Simulation summary

crystal, symmetry, system, method, remark, result
hydroxylated (-111) face of monoclinic-phase HfO2 bearing 2.3 terminal and 2.3 bridging OH groups per square nanometer, -, "C atom (bonded to 2 C and 2 Co) of intact adsorbed dicobalt hexacarbonyl tert-butylacetylene, coverage 0.76 per nm²", HSE06 ΔSCF on r2SCAN+rVV10 geometries, "its lab check passed, but had no case like this; less sure, as electrons probably drifted into a level that the hole pulls down", "core-level C 1s binding energy (from the vacuum level of the adsorbate-free surface, calibrated to one measured line) 290.15 eV"
cubic Sc2O3, Ia-3, "Ge migration by the interstitial mechanism, path: the lowest for long-range travel, charge 0", DFT-r2SCAN, not checked against measurements, migration barrier 1.38 eV; migration volume (positive if pressure raises the barrier) 5.0 Å³; slope of the migration barrier with tensile biaxial strain in the (001) plane (minimum over orientations) -176 meV/%; slope of the migration barrier with tensile biaxial strain in the (001) plane (maximum over orientations) 93 meV/%; slope of the migration barrier with tensile strain under uniaxial stress along [110] (minimum over orientations) -67 meV/%; slope of the migration barrier with tensile strain under uniaxial stress along [110] (maximum over orientations) 96 meV/%
added hydrogen atom in amorphous Ru70Ta30, -, "in one cell, at the highest saddle of the easiest endless path, with nearby atoms Ru 1.68, Ta 1.93, Ta 1.94 Å away, without zero-point energy", DFT-r2SCAN, this method missed its lab check on diffusion barriers; for H in metallic glasses such barriers are mostly above the measured ones; a learned potential made the glass, "activation energy of permeation (per atom, from H2 gas) 0.41 eV; activation energy of diffusion 0.52 eV"
AlN, P63mc, "ordered alloy with O on 1 of 8 N sites, wurtzite structure, neutral Al8N7O cell of symmetry Cm, in shear on (10-10) along [-12-10], other stresses relaxed", DFT-r2SCAN, "the cell distorts with no load, and only one orientation of that was followed", volume change (at 21% shear strain) -0.9 %; volume change (at 22.6% shear strain) -1.3 %; volume change (at 24.5% shear strain) -1.8 %
non-crystalline In-Zn oxide of metal composition In:Zn = 2:1, -, "In atom (bonded to 6 O; 3.64 Å from the defect) at interstitial H (charge +1; as a hydroxyl; nearest metals Zn at 2.4 Å, In at 2.5 Å, Zn at 2.5 Å, In at 2.9 Å and Zn at 3.1 Å)", DFT-r2SCAN, "such values missed their lab check, which had only other elements; a learned potential made the glass", quadrupole coupling C_Q of ¹¹⁵In 99 MHz; field-gradient asymmetry η 0.84
α-cristobalite SiO2(101) with 4.9 single silanols per nm², -, "reaction O-Sb(NMe2)2* + H → O-Sb(NMe2)(NMeCH2)* + H2 (hydrogen abstraction by a radical; following O-H* + Sb(NMe2)3 → O-Sb(NMe2)2* + HNMe2; the grafted Sb is bonded to one O of the surface), 1.63 nm² cell", r2SCAN+rVV10, -, H-H distance at the transition state (a bond that the reaction forms) 1.12 Å; C-H distance at the transition state (a bond that the reaction breaks) 1.23 Å; lower bound on the transition state's imaginary frequency 766 cm-1
amorphous 1:3:6 indium-gallium-zinc oxide, -, "O atom (bonded to 2 Ga and 2 Zn; to 1 Ga and 2 Zn without the defect; 2.74 Å from the defect) at an O vacancy with one H 2.5 Å away (charge -1; as H on metal; the missing O was bonded to 1 Ga and 2 Zn; the metals nearest to the vacant site are Zn at 1.3 Å, Ga at 1.7 Å, Ga at 2.8 Å, Zn at 2.9 Å and Zn at 3.4 Å)", HSE06 on r2SCAN geometries, "such values missed their lab check; a learned potential made the glass; metals trap two of the electrons, and in HSE06 such forms are almost never as stable as charge +1", quadrupole coupling C_Q of ¹⁷O -2.29 MHz
HfN, Fm-3m, "free-standing 0.8 nm diameter [110] nanowire, 14 atoms per repeat, as Hf7N7", PBEsol on rescaled r2SCAN geometries, -, density of states at the Fermi level 0.491 states/(eV atom)
beta-Ga2O3 (010) (clean surface), -, "surface O atom (bonded to 2 Ga, and to Al of the adsorbate; 0.2 Å below the adsorbate-free surface's top heavy atom; one of 2 alike) beside reacted AlMe2(OiPr) (split into C4H10AlO (on Ga and O) and CH3 (on Ga)), coverage 0.73 per nm²", PBEsol ΔSCF on r2SCAN+rVV10 geometries, "its lab check passed, but had no case like this; the surface is metastable, as it has a lower form; other products may be lower", "core-level O 1s binding energy (from the vacuum level of the adsorbate-free surface, calibrated to one measured line) 536.34 eV; core-level O 1s binding-energy shift (relative to the substrate's own line) -0.08 eV"
surface reaction NH3_ads + Cl_ads → NH2_ads + HCl_ads on Si-terminated Mo5Si3(110), -, -, harmonic transition-state theory on optB88-vdW//rev-vdW-DF2, the same calculation in rev-vdW-DF2 missed its lab check on barriers, "log10 of the forward rate constant in s⁻¹ (200 °C, per site at unit coverages) -2.5; log10 of the forward rate constant in s⁻¹ (300 °C, per site at unit coverages) 0.2; log10 of the forward rate constant in s⁻¹ (400 °C, per site at unit coverages) 2.0; log10 of the backward rate constant in s⁻¹ (300 °C, per site at unit coverages) 7.5"
wurtzite GaN, P63mc, "Be on Ga's site next to Ca on Ga's site, net spin 1 μB at charge +1 and 0 μB at charge 0", DD-r2SCAN + one-dimensional multiphonon theory with HSE06 coupling, "from an extrapolated curve; such values missed their lab check badly, and real capture can be far faster", direct multiphonon capture cross-section at 300 K (hole capture at charge 0) 2.7e-15 cm²
InP, F-43m, "C_In at the In core of the 30° Shockley partial dislocation, Burgers vector 1/6⟨112⟩, line along ⟨110⟩, glide plane (111), core structure: glide set, with its core atoms paired along the line, one defect per 16.7 Å of line", HSE06 on r2SCAN geometries, "the same calculation in r2SCAN missed its lab check in Si; includes the potential of a charged line, which depends on the cell", "binding energy to the dislocation (positive if they attract, Fermi level 0.83 eV above the valence band) 1.69 eV; binding energy to the dislocation (positive if they attract, Fermi level 1.33 eV above the valence band) 1.46 eV"
"rutile-structured TiO2 with Sb-for-Ti and N-for-O substitutions (1 and 1, respectively, per 16-f.u. supercell)", -, "lowest arrangement found, stress-free, space group Fmm2", DD-PBE0 on r2SCAN+rVV10 geometries, not checked against measurements, calculated band gap 2.73 eV
reaction 1/2 [Cu(Me-amd)]2(g) → Cu(s) + 1/2 HMe-amd(g) + 1/2 CH3CHNCH3(g) + 1/2 HCN(g), -, "HMe-amd: N,N'-dimethylacetamidine, Me-amd: N,N'-dimethylacetamidinate", optB88-vdW//rev-vdW-DF2, "this method missed its lab check, putting depositions too far uphill", electronic reaction energy 0.38 eV; reaction free energy with each gas at 1 bar (200 °C) -0.53 eV; reaction free energy with each gas at 1 bar (300 °C) -0.71 eV; reaction free energy with each gas at 1 bar (400 °C) -0.88 eV
rutile SnO2, -, "N_O, net spin 2 μB at charge +1 and 1 μB at charge 0", HSE06 + one-dimensional multiphonon theory, "one charge is never the lowest (negative U); from an extrapolated curve; other routes probably dominate; such values missed their lab check badly, and real capture can be far faster", direct multiphonon capture cross-section at 300 K (electron capture at charge +1) 9.9e-18 cm²; direct multiphonon capture cross-section at 150 K (electron capture at charge +1) 1.6e-18 cm²; direct multiphonon capture cross-section at 450 K (electron capture at charge +1) 3.4e-17 cm²; direct multiphonon capture coefficient at 300 K (electron capture at charge +1) 2.4e-10 cm³/s; activation energy of the capture cross-section near 300 K (electron capture at charge +1) 0.08 eV
Zr diffusion along the Cu(111)/N-terminated WC-type TaN(0001) coincidence interface, -, "matched at 4:3 surface cells, rotated by 30°, TaN strained by -0.6% and -0.6%", RPBE, the same calculation in r2SCAN missed its lab check; an idealized interface, energy of the substitutional Zr above the most stable state of Zr there 0.08 eV; energy of the pair of substitutional Zr and a vacancy on Cu sites above the most stable state of Zr there 0.00 eV
the reaction Rh(C2H4)2(Cp)* → Rh(C2H4)2* + (Cp)* on Rh(211) precovered with 7.3 CO per nm², -, 1.78 nm² cell, harmonic transition-state theory on optB88-vdW//rev-vdW-DF2, "the same calculation in rev-vdW-DF2 missed its lab check on clean surfaces' barriers; an adsorbate's ring lies on the surface, and has nearly left its metal; an adsorbed state may be short-lived; only an estimate, as no saddle converged; may be too fast, as any rise to the separated fragments isn't counted", log10 of the forward rate constant in s⁻¹ (200 °C) 13.0; log10 of the forward rate constant in s⁻¹ (300 °C) 13.1; log10 of the forward rate constant in s⁻¹ (400 °C) 13.1
amorphous 5:1:6 indium-gallium-zinc oxide, -, "O atom (neighbours Zn at 2.01 Å (which has 4 O), Zn at 2.03 Å (5 O), Zn at 2.04 Å (3 O), Zn at 2.05 Å (5 O); 3.37 Å from the defect) at an O vacancy with one H 2.4 Å away (charge -1; as H on metal; the missing O was bonded to 1 In and 2 Zn; the metals nearest to the vacant site are Zn at 1.5 Å, Zn at 1.6 Å, In at 2.4 Å, Zn at 2.8 Å and Zn at 2.9 Å)", LAK ΔSCF on r2SCAN geometries, "not checked against measurements; a learned potential made the glass; it may ionize in a larger cell; metals trap two of the electrons, and in HSE06 such forms are almost never as stable as charge +1; without the cell's charged background, about 0.2 eV higher per unit of positive charge", core-level O 1s binding-energy shift (relative to its element's mean in the defect-free film) -0.58 eV
organosilicate glass (SiCOH) with one methyl group to three Si (modelled as Si30C10O55H30), -, "reaction Si-O + HBr → Si-Br + H-O of one molecule with one Si-O bond, at one 1.63 Å bond picked for a low product, with the attacked Si bonded to 3 O and 1 C, and the leaving O to 2 Si at an angle of 151° to the bond", transition-state theory on r2SCAN+rVV10, "not checked against measurements; the glass is a bond-switching model; rough, as the saddle's unstable mode wasn't resolved; no tunnelling or back reaction", "log10 of the prefactor in s⁻¹ (including the zero-point term, 25 °C) 11.2; log10 of the rate constant in s⁻¹ (once the molecule is beside the bond, 400 °C) 4.6; log10 of the rate per bond in s⁻¹ (in equilibrium with the gas at 1 bar, 400 °C) -3.4; log10 of the prefactor in s⁻¹ (including the zero-point term, 400 °C) 11.7; log10 of the rate constant in s⁻¹ (once the molecule is beside the bond, 900 °C) 7.7; log10 of the rate per bond in s⁻¹ (in equilibrium with the gas at 1 bar, 900 °C) 0.3"
Al(CH3CH(CH2)CH3)3 adsorbed on Al/Sc-terminated Al3Sc(111) precovered with 2.5 (Cp) per nm², -, 2.03 nm² cell, optB88-vdW//rev-vdW-DF2, the same calculation in rev-vdW-DF2 missed its lab check on clean surfaces; it binds differently on the clean surface, change in adsorption energy from the clean surface (positive if weaker) 0.20 eV
SiH3SiH2SiH2 adsorbed on Co/Si-terminated CoSi(100) precovered with 1.3 iPr-amd per nm², -, "1.56 nm² cell, iPr-amd: N,N'-diisopropylacetamidinate", optB88-vdW//rev-vdW-DF2, the same calculation in rev-vdW-DF2 missed its lab check on clean surfaces, formation energy (against SiH4(g) and H2(g)) -2.44 eV
"Mo/o-Hf0.5Zr0.5O2/Mo stack in short circuit ((001)-oriented Pca2_1 film, (110)-oriented metal)", -, "8 cation planes thick, ordered alloy, bcc Mo strained to fit the film, abrupt single-domain model, polarization counted from cubic fluorite, with Ta in place of the metal of the electrode's first plane at its top interface, polarized toward the top interface, planes counted from the interface that the polarization points away from", r2SCAN+rVV10, not checked against measurements, density of states at the Fermi level in cation plane 1 0.091 per eV per cation; density of states at the Fermi level in cation plane 2 0.0053 per eV per cation; density of states at the Fermi level in cation plane 3 0.00030 per eV per cation; density of states at the Fermi level in cation plane 4 2.9e-05 per eV per cation; density of states at the Fermi level in cation plane 5 0.00010 per eV per cation; density of states at the Fermi level in cation plane 6 0.0012 per eV per cation
non-crystalline In-Zn oxide of metal composition In:Zn = 1:3, -, "Zn atom (neighbours O at 1.90, 1.93 and 2.11 Å; H at 1.55 Å; nearest metal Zn at 2.55 Å; 1.55 Å from the defect) at an O vacancy with one H 3.5 Å away (charge -1; as H on metal; the missing O was bonded to 1 In and 3 Zn; the metals nearest to the vacant site are Zn at 1.5 Å, Zn at 2.0 Å, Zn at 2.1 Å, In at 2.1 Å and In at 3.5 Å)", HSE06 ΔSCF on r2SCAN geometries, "not checked against measurements; a learned potential made the glass; it may ionize in a larger cell; metals trap two of the electrons, and in HSE06 such forms are almost never as stable as charge +1; without the cell's charged background, about 0.2 eV higher per unit of positive charge", core-level Zn 2p binding-energy shift (relative to its element's mean in the defect-free film) 0.25 eV
atomic N adsorbed on the clean IrO2(110) surface, -, coverage 0.83 per nm², r2SCAN+rVV10, "the thin slab distorts; at best metastable, as a reacted form is lower in r2SCAN+rVV10; a bond of the surface opens", deformation energy of the surface 2.13 eV; interaction energy of the deformed adsorbate and surface -5.70 eV; nonlocal dispersion term of the adsorption energy -0.08 eV; zero-point energy change on adsorption 0.13 eV; highest harmonic wavenumber of the adsorbate 1334 cm-1
diamond-cubic Ge, -, "nearest-neighbor Bi_Ge–C_Ge pair, at the measured lattice, charge +1", DFT-r2SCAN, -, Bader charge of Ge (mean over 3 atoms 2.7 Å from the defect's centre) 0.34 e; Bader charge of Ge (mean over 3 atoms 3.4 Å from the defect's centre) -0.02 e; Bader charge of Ge (mean over 5 atoms 4.0 Å from the defect's centre) -0.01 e; Bader charge of Ge (mean over 3 atoms 4.8 Å from the defect's centre) -0.01 e; Bader charge of Ge (mean over 2 atoms 5.3 Å from the defect's centre) 0.00 e
hydrogen interstitial near the heterointerface of an amorphous HfO2 film on amorphous Al2O3, -, "1.9 Å into the amorphous Al2O3 from interface 1, bonded to 1 O at charge +1, bonded to 2 Al at charge -1", HISS, "one site in one model; the H stays a proton, with its electrons on the stack's own atoms; not converged with the cell's size; the same calculation in HSE06 missed its lab check", effective correlation energy U (charge 0) -3.16 eV
La2Hf2O7 in the amorphous state, -, "reaction Hf-O + H2O → Hf-OH + H-O of one molecule with one Hf-O bond, at one 2.27 Å bond picked as typical, with the attacked Hf bonded to 6 O, and the leaving O to 2 Hf and 2 La at angles of 90°, 97° and 171° to the bond", rev-vdW-DF2 on r2SCAN+rVV10 geometries, the same calculation in r2SCAN+rVV10 missed its lab check on reaction energies; a learned potential made the glass; other bonds change too; the search is unsure in glasses with a metal; the molecule falls apart with no barrier; the energy may include a settling of the glass, "reaction energy (from the free gas and the empty glass, negative if favourable) -0.28 eV"
reaction Al(N(CH3)2)3* → Al(N(CH3)2)2* + N(CH3)2* on Al-terminated θ-CuAl2(001) precovered with 21.9 Cu per nm², -, 1.83 nm² cell, RPBE//rev-vdW-DF2, the surface itself rearranges; the layer has a lower arrangement that the search missed; the layer rearranges into a lower form than its reference; the layer is metastable, activation barrier from the adsorbed reactant 0.77 eV
"F adsorbed on clean ZrN(100), coverage 7.2 nm⁻²", -, 0.84 nm² cell, r2SCAN+rVV10, -, mean Bader charge before the modification (surface Zr bonded to 1 F of the added atoms) 1.99 e; mean Bader charge after the modification (surface Zr bonded to 1 F of the added atoms) 2.35 e; mean length of the intact back bonds to N before the modification (surface Zr bonded to 1 F of the added atoms) 2.268 Å; mean length of the intact back bonds to N after the modification (surface Zr bonded to 1 F of the added atoms) 2.330 Å
bixbyite Y2O3, -, "Cl_O, charge 0, spin 1/2, about C1 symmetry, nucleus: Y with 6 O at 2.24 to 2.38 Å, 3.65 Å from the atom with the most spin", DD-PBE0 on HSE06 geometries, -, net spin on the atom (in its Voronoi cell) 0.112 electrons
SiO2 layer on the (001) surface of silicon, -, O atom (bonded to 2 Si at 1.61 to 1.65 Å with an angle of 153°; 3.5 Å from the defect's centre; 0.4 Å into the amorphous SiO2 from the interface) at a Si dangling bond (backed by three Si) (charge 0; spin moment 1 μB; 0.8 Å into the Si from the interface) in a stack, r2SCAN ΔSCF on HSE06 geometries, atoms' shifts narrowly missed their lab check; one small model of the interface; the mean of any spin-split line, core-level O 1s binding-energy shift (relative to the same atom without the defect) 0.00 eV
the reaction Ti(CH3)Cl3* → Ti(CH2)Cl3* + H* on Al-terminated γ-TiAl(110) precovered with 8.8 Cl per nm², -, 1.37 nm² cell, r2SCAN+rVV10//rev-vdW-DF2, the same calculation in rev-vdW-DF2 missed its lab check on clean surfaces' barriers; the layer has a lower arrangement that the search missed; the surface itself rearranges; counts from the reactant's rearranged layer; the search may have missed a lower arrangement of the layer; may include a further rebuilding of the surface; the layer is metastable; the slab's lower magnetic state isn't used, energy of the transition state relative to the gas-phase reactant 0.84 eV